DFT results

We ran HSE06 on Ca on Ga's site in wurtzite GaN in P63mc (charge +1, spin 1, about Cs symmetry, nucleus: Ga with 4 N at 1.94 to 1.95 Å, 4.68 Å from the atom with the most spin, mean of 2 alike) (remark: the isotropic part lacks core polarization) and found that its isotropic hf interaction constant a of ⁶⁹Ga is -5.91 MHz and its ⁶⁹Ga anisotropic hyperfine parameter b (A∥ = a + 2b) is 1.58 MHz.

We ran HSE06 on the hydrogen–gallium complex (H_i–Ga_As) in cubic gallium monoarsenide (charge 0, spin 1/2, about Cs symmetry, nucleus: Ga with 3 As at 2.43 to 2.45 Å, 1 Ga at 2.57 Å and 1 H at 2.74 Å, 2.57 Å from the atom with the most spin) (remark: the isotropic part lacks core polarization) and found that its isotropic hf interaction constant a of ⁶⁹Ga is 317 MHz and its ⁶⁹Ga anisotropic hyperfine parameter b (A∥ = a + 2b) is 69.4 MHz.